First-principles data

With r2SCAN, we obtain for a Se_S center (next to 2 Cd and 2 Mg) in MgCd₃S₄ [P4̄m2, no. 115] (1 out of 16) a unit-cell edge length a of 4.136 Å, a c-axis lattice parameter of 11.65 Å, an average distance from the dopant site to its 4 nearest neighbors of 2.592 Å and a per-atom volume change ΔV/V0 of 0.869 %.